1. K2P2O5 [P-1]: DFT (r2SCAN) magnetic moment 0.00 μB per atom
2. AuBaGe [P6_3/mmc]: r2SCAN, from the optical spectrum Drude plasma energy ħω_p 4.28 eV